First-principles data

LAK with a full core hole on r2SCAN geometries gives a hydroxyl's O at interstitial H (charge +1) in low-density a-InGaZnO₄ model with ρ = 4.75 g·cm⁻³ (remark: such values missed their lab check; a learned potential made the glass; some sites include a lasting rearrangement of the glass) an O K-edge absorption onset averaged over the 6 sites bonded to 1 In and 2 Zn (0.25 Mb threshold, 1 eV broadening, calibrated to the measured ZnO peak) of 533.33 eV, an O K-edge NEXAFS centroid position (528 to 548 eV, broadened by 1 eV, energy axis calibrated on the experimental ZnO peak, mean of 16 absorbing sites) of 539.10 eV, a centre of gravity of the oxygen K-edge X-ray absorption from 528 to 548 eV, with 1 eV broadening and the energy scale set by the measured ZnO peak, smallest of 16 site values of 538.58 eV, a spectral centre of mass of the O K-edge absorption (528 to 548 eV, 1 eV smearing, calibrated using the measured peak of ZnO, maximum among 16 sites) of 539.59 eV, a dispersion (1 s.d.) of oxygen K-edge X-ray absorption centroids across 16 sites of 0.32 eV and an O K-edge XAS centroid (528–548 eV, 1 eV broadening, calibrated to the measured ZnO peak, averaged over the 3 O sites bonded to 2 In) of 538.98 eV.